{"compound": "Li3Ca2", "space_group": "Fdd2", "method": "r²SCAN", "modulus of elasticity in shear [GPa]": 8, "elastic modulus (E) [GPa]": 20}
{"compound": "cubic Rb₂NaSbCl₆", "space_group": "Fm-3m", "method": "r2SCAN+rVV10", "formation enthalpy [eV/atom]": -1.80}
{"compound": "hexagonal Zr₇Pt₃", "space_group": "P6₃mc", "system": "(10-12) face", "method": "r²SCAN", "γ_surf [J/m^2]": 1.77}
{"compound": "tetragonal Ti₂Ga₅", "space_group": "P4/mbm", "system": "(210) face", "method": "r²SCAN", "γ_surf [J/m^2]": 1.41}